Calculated properties

hydroxylated α-cristobalite SiO2(101) with 4.9 single silanols per nm², reaction O-H* + SiMe3(NEt2) → O-SiMe3* + HNEt2 (first ligand exchange), 1.63 nm² cell / r²SCAN+rVV10 (remark: the saddle covers only part of the step) / ZPE contribution to the surface reaction barrier Ea, referenced to the adsorbed reactant 0.05 eV / ZPE contribution to the saddle-point energy relative to the separated reactants 0.03 eV
ZrCuSiP [P4/nmm, No. 129], r2SCAN structure / r²SCAN + Boltzmann transport with a constant mean free path (remark: not checked against measurements) / orbital magnetoresistance with the field perpendicular to the current (three-axis average, field × mean free path = 100 T nm) 2.6 % / orbital magnetoresistance with the field perpendicular to the current (three-axis average, field × mean free path = 1000 T nm) 100 % / relative resistivity change from orbital motion in a longitudinal magnetic field, averaged over three axes at Bℓ = 100 T nm 1.6 % / relative resistivity change from orbital motion in a longitudinal magnetic field, averaged over three axes at Bℓ = 1000 T nm 54 %
germanium-I, pair made of a substitutional As dopant and a substitutional B dopant (As(Ge)–B(Ge)), in its lowest form at each charge / HSE06 / lowest eigenvalue of the elastic dipole tensor in charge state 0 (positive for lattice expansion) -10.2 eV / intermediate principal elastic dipole component, charge 0 (sign convention: positive = expansive) -10.2 eV / largest eigenvalue of the defect force-dipole tensor at charge 0 (positive when the defect expands the lattice) -9.9 eV
the gas-phase dissociative ionization e⁻ + TaOI2 → TaI2⁺ + O + 2 e⁻ / r²SCAN-D4//ωB97X-D3(BJ) (remark: not checked against measurements) / 0 K thermochemical threshold energy 15.56 eV
beta-Si3N4 [P63/m], Al on Si's site next to interstitial O, charge 0, spin 1/2, about C1 symmetry, nucleus: Si with 4 N at 1.71 to 1.81 Å, 2.67 Å from the atom with the most spin / PBEsol on HSE06 geometries (remark: the isotropic part lacks core polarization) / A_iso(²⁹Si) -25.5 MHz / b(²⁹Si) (A∥ = a + 2b) -2.58 MHz
pseudomorphic Pt/Ta(110), 1 monolayer / r²SCAN+rVV10 / WF 4.45 eV / nearest-neighbour distance between first-layer atoms and substrate Ta atoms 2.66 Å / Bader atomic charge averaged over the first layer -0.62 e / abs(ms) per atom in the topmost layer, Hirshfeld partitioning 0.00 Bohr magnetons / top-layer d-band center, εd − EF -2.67 eV
gaseous TiCl2Br⁻, triplet, anion of: bromodichlorotitanium / B2GP-PLYP-D3(BJ)//ωB97X-D3(BJ) (remark: the singlet is spin-contaminated, so the true gap is probably about twice this) / ΔE_elec(singlet − triplet) 0.32 eV
bare Ru(0001), ordered monolayer of the thiol C12H23F3S (R-SH → RS* + ½ H2, R = 12,12,12-trifluorododecyl), 4.54 molecules per nm², 2 per cell / BEEF-vdW on rev-vdW-DF2 geometries (remark: this kind of calculation missed its lab check; such changes were mostly too negative) / work function shift ΔΦ on coating 0.41 eV
amorphous Ga2O3, O atom (bonded to 3 Ga; 3.62 Å from the defect) (the lower in coupling of 2 such) at interstitial H (charge -1; as a hydroxyl; nearest metals Ga at 2.4 Å, Ga at 2.7 Å, Ga at 2.8 Å, Ga at 2.9 Å and Ga at 3.1 Å) / HSE06 on r²SCAN geometries (remark: such values missed their lab check; a learned potential made the glass; metals trap two of the electrons, and in HSE06 such forms are almost never as stable as charge +1) / ¹⁷O QCC (C_Q) 4.05 MHz
Ti impurity at the Σ5 (310)[001] symmetric tilt grain boundary in face-centered cubic Al, substituting on the most compressed Al site, one solute atom per 1.01 nm² / r2SCAN (remark: this method missed its lab check; may depend on the cell's size) / dopant or impurity segregation energy, bulk Al substitutional site as zero (negative if trapped) 0.08 eV
a-Ta2O5 with a surface OH coverage of 4.7 per nm², reaction O-H* + MoO2Cl2 → O-MoO2Cl* + HCl, 1.27 nm² cell / ωB97M-V//r²SCAN+rVV10 (remark: r2SCAN+rVV10 missed its lab check on barriers; a higher saddle may lie on the way; a lower path may exist; a proton moves first, over the path's highest saddle; includes a surface proton's move; one patch of a glass that a learned potential made; other bonds change too; the slab has a lower form) / ΔE‡ (from the adsorbed state) 0.50 eV
Co/Mo(110) (single adatom) / r²SCAN+rVV10 (remark: functionals disagree on its spin) / nearest Mo neighbor distance at the minimum-energy binding site 2.39 Å / adatom height at the lowest-energy site, relative to the outermost atom of the clean surface 1.77 Å / q_Bader at the most stable adsorption site -0.27 e / abs(μ_spin) on the adatom (Hirshfeld, lowest site) 1.98 Bohr magnetons
DB_As (back bonds to two Ga) near the interface between Al2O3 and (001)-oriented GaAs with As termination, 0.7 Å into the GaAs from interface 1, the upper As-terminated (001) face of GaAs against Al2O3, total charge 0, reaction: As• + H2 → As-H + H / HISS (remark: one path at one site in one model; a route with other bond changes is lower; the released atom ends up bonded, not free; not checked against measurements) / ΔE‡ (forward) 0.58 eV
removal of OH from gaseous W(OH)3 to leave W(OH)2 / CCSD(T)//ωB97X-D3(BJ) (remark: not checked against measurements; a ground state's spin is unsure) / energy required to break the bond at T = 0 K 4.20 eV
zinc- and titanium-codoped wurtzite GaN, with 12.5% and 12.5% of cation sites occupied, respectively, stress-free, one quasi-random Ga36Zn6Ti6N48 cell, single domain / r²SCAN+rVV10 (remark: not checked against measurements) / stiffness coefficient C11 325 GPa / stiffness coefficient C12 140 GPa / stiffness coefficient C13 111 GPa / stiffness coefficient C33 332 GPa / stiffness coefficient C44 83 GPa
two-dimensional GeSe monolayer with the SnS-type lattice, at -4% biaxial strain, uniform polarization reversal at fixed lattice, s is the path length over all atoms / r²SCAN+rVV10 (remark: not checked against measurements) / cation off-centring along the armchair axis at path coordinate s = 0.14 Å 0.40 Å / cation off-centring along the armchair axis at path coordinate s = 0.32 Å 0.27 Å / cation off-centring along the armchair axis at path coordinate s = 0.49 Å 0.14 Å / cation off-centring along the armchair axis at path coordinate s = 0.65 Å 0.03 Å / cation off-centring along the armchair axis at path coordinate s = 0.86 Å 0.00 Å
Si0.5Ge0.5(100)-(2×1) slab with one Cl adsorbed on each atom of the surface dimers, reaction Si2H6 → SiH2(SiH3)* + H* (opening one of the surface's Si-Ge bonds), 1.22 nm² cell, gas at 10 Pa / transition-state theory on ωB97M-V//r²SCAN+rVV10 (remark: r2SCAN+rVV10 missed its lab check on sticking probabilities; a lower path may exist; a lower, reacted state exists; one random arrangement of the alloy; with estimated vibrations) / log10 of the forward rate constant from the adsorbed state (s⁻¹) at 250 °C -7.3
otherwise clean AlN(11-20), reaction NH3(g) + H* → NH2* + H2(g) (exchange with a surface group; the molecule's H atom bonds to the surface group's H atom, and the rest of the molecule stays on the surface) at a surface Al atom, 1.07 nm² cell / ωB97M-V//r²SCAN+rVV10 (remark: not checked against measurements) / E_ads of the unreacted molecule (negative = bound) -2.12 eV / reaction energy after desorption of the gaseous product, relative to the separated reactants -0.72 eV / reaction energy ΔE, separated reactants → adsorbed products (before desorption) -0.97 eV / E_des of the gaseous product 0.25 eV
CH2CCH2 adsorbed on θ-CuAl2(001) with Al termination / r²SCAN+rVV10//rev-vdW-DF2 (remark: the same calculation in rev-vdW-DF2 missed its lab check) / E_ads (negative if bound) -2.43 eV / ΔEf [CH4(g)/H2(g) reference] 2.77 eV
polar orthorhombic (Pca21) ZrO2 with Sn on 3.12% of the cation sites and uncompensated vacancies on 3.12% of the O sites, stress-free, one quasi-random Zr31SnO62 cell / r²SCAN+rVV10 / Bader charge of Sn (average) 0.60 e / Bader charge of Zr (average) 2.67 e / Bader charge of O (average) -1.35 e
[In(C2H8N2)(OH)(H2O)3]²⁺ complex in water, octahedral, singlet, ligand bound by 2 amine N; ligand, in any protonation state: ethylenediamine / B3LYP-D4/C-PCM with 12 explicit outer waters / average bond distance between In and the amine N of the ligand 2.279 Å / In–O(H) bond length (avg.) 2.101 Å / d_avg(In–OH₂) 2.251 Å / number of H-bonds donated to outer-shell waters 8 / number of H-bonds accepted by the solute from the outer waters 3
decomposition of surface-bound AlCl2 to surface-bound AlCl and chlorine adatom on Co(0001) / rev-vdW-DF2 (remark: this method puts whole depositions too far uphill) / reaction energy at infinite separation of the adsorbed species -0.30 eV
a-In–Ga–Zn–O with cation ratio In:Ga:Zn = 5:1:3, H atom (of a hydroxyl; nearest O at 0.984 and 1.91 Å; its O has In at 2.18 Å (which has 6 O), In at 2.19 Å (6 O), In at 2.27 Å (5 O)) at interstitial H (charge +1; as a hydroxyl; nearest metals In at 2.3 Å, In at 2.5 Å, In at 2.6 Å, Ga at 2.6 Å and In at 3.2 Å) / r2SCAN (remark: such values missed their lab check, which had only other elements; a learned potential made the glass) / ²H QCC (C_Q) 0.239 MHz / EFG tensor asymmetry 0.05
gas-phase dissociative ionization e⁻ + SnEt3Cl → SnEt2Cl⁺ + C2H5 + 2 e⁻ / PBE0-D3(BJ)//ωB97X-D3(BJ) (remark: not checked against measurements) / 0 K thermochemical threshold energy 9.34 eV
the gas-phase dissociative electron attachment e⁻ + Mo(CO)4(SMe2) → Mo(CO)3(SMe2)⁻ + CO / PBE0-D3(BJ)//ωB97X-D3(BJ) (remark: not checked against measurements) / 0 K thermochemical threshold energy 0.71 eV
wurtzite gallium nitride, pair made of a Si-on-Ga substitution and a missing N atom (Si(Ga)–V(N)), net spin 1 μB at charge +3 and 0 μB at charge +2, in a metastable form at charge +3 / r2SCAN (remark: one charge is never the lowest (negative U); the pair isn't bound at some charges; one charge would lose its carrier to a band; from an extrapolated curve; such barriers missed their lab check, and real ones can be far lower) / ΔEb for electron capture, q = +3 (classical, from potential energy curves along the configuration coordinate) 1.14 eV / nonradiative electron capture barrier in the Marcus approximation, charge state +3 before capture 1.35 eV / ΔEb for h⁺ capture (Marcus), initial charge state +2 0.48 eV
niobium (Nb) [Im-3m, No. 229], Ga substituting for Nb at the (112) coherent twin boundary, after sliding sideways from the ideal structure / r2SCAN (remark: not checked against measurements; the reference site may not be converged) / segregation energy at the site closest to the fault plane (negative = bound) -0.103 eV
low-density amorphous InGaZnO4 (4.75 g/cm³), In atom (bonded to 5 O at 2.04 to 2.29 Å), defect-free, quenched sample 7 / r²SCAN with semicore states (remark: such values missed their lab check, which had only other elements; a learned potential made the glass; the sign means little, as η is near 1) / C_Q (e²qQ/h) of ¹¹⁵In 173 MHz
the gas-phase abstraction SiH(CH3)3 + H → SiH(CH2)(CH3)2 + H2 / ωB97M-V//ωB97X-D3(BJ) / Eckart transmission coefficient for the highest-energy transition state at 100 °C 4.2 / Eckart transmission coefficient for the highest-energy transition state at 200 °C 2.4 / Eckart transmission coefficient for the highest-energy transition state at 300 °C 1.8 / Eckart transmission coefficient for the highest-energy transition state at 400 °C 1.5
gas-phase bond fission of La(SiH3)Cl2 yielding La(SiH3)Cl + Cl / r²SCAN-D4//ωB97X-D3(BJ) (remark: not checked against measurements) / energy required to break the bond at T = 0 K 5.26 eV
diniobium nitride (Nb2N) [P-31m, No. 162], Al diffusion by exchange with a vacancy, on Nb's site, paired with a vacancy of Nb / optB86b-vdW on r²SCAN geometries (remark: not checked against measurements) / binding energy of the solute–vacancy pair (positive values mean binding) 0.10 eV
trinickel silicide (Ni3Si) [Pm-3m, No. 221], O bound to the Ni vacancy, O next to 1 Si and 2 Ni, including the vacancy's formation, O taken from O2 gas, removed Ni referred to the pure element / RPBE on rescaled r²SCAN geometries (remark: not checked against measurements) / energy of solution ΔE_sol (ZPE not included) 1.34 eV / ΔE_sol (with r2SCAN ZPE correction) 1.37 eV